DFT results

When RuNbO4 (Cmmm) is calculated with GGA-PBEsol, the volume is 11 Å^3/atom. We ran GFN1-xTB (tight binding) on zinc-blende AlP (F-43m) (+2% biaxial strain in the (001) plane) and found that its volume is 22 Å^3/atom. We ran PET-MAD-S 1.6 (machine-learned potential) on PtTiSi (Pnma) and found that its volume is 15 Å^3/atom. When AlRuAuPt (Pmmm) (under 9 GPa) is calculated with LDA, the volume is 14 Å^3/atom.